{"compound": "AlVS3", "space_group": "R32", "method": "LAK", "electronic density of states near the Fermi level (within about 0.2 eV) [states/eV per atom]": 0.276, "spin polarization near the Fermi level [%]": 100, "highest spin magnetic moment among all atomic sites [Bohr magnetons]": 1.884}
{"compound": "WSnTe4", "space_group": "P-6m2", "method": "optB88-vdW", "remark": "without LO-TO splitting", "highest Γ-point phonon frequency [cm-1]": 218}
{"compound": "TaAlPb2O6", "space_group": "P4/mmm", "method": "MACE-MPA-0 (machine-learned potential)", "remark": "without LO-TO splitting", "highest Γ-point phonon frequency [cm-1]": 676}
{"compound": "GaAgCaSb2", "space_group": "P3m1", "system": "under biaxial strain of +1% in the (10-10) plane, other dimensions fixed", "method": "SevenNet-0 (machine-learned potential)", "strain energy [meV atom⁻¹]": 1.310, "avg. in-plane stress (+ = tension) [GPa]": 0.733}